First-principles data

Crystal	Case	Theory	Remark	TS distance between the H and F atoms that become bonded [Å]	TS distance between the W and O atoms that become bonded [Å]	d(O–H) at the TS (bond cleaved) [Å]	d(W–F) at the TS (bond cleaved) [Å]	Lower-bound estimate of the transition structure's imaginary frequency [cm⁻¹]
Si$_{0.5}$Ge$_{0.5}$ (100) with each dimer carrying OH on its Si atom and H on its Ge atom, alternating from one side of the row to the other	reaction O-H* + WF6 → O-WF5* + HF (first ligand exchange), 1.22 nm² simulation cell	r2SCAN+rVV10	one random arrangement of the alloy	1.08	2.00	1.28	2.18	397